thermal ALD of W on W(110) from W((CH3)3CN)2(N(CH3)2)2, then Zn(C2H5)2, doses: 10 Pa for 2 s then 100 Pa for 10 s, with 5 s purges
functional: a mean-field microkinetic model on r²SCAN+rVV10//rev-vdW-DF2 (worse than guessing on published processes)
remark: this model missed its lab check; the model has no sink for the precursor's carbon, so any that stays limits growth; the cycles deposit an excess of the co-reactant's metal, with solid C favoured; not yet steady
net W deposition per ALD cycle at 100 °C: 0.00 atoms/nm²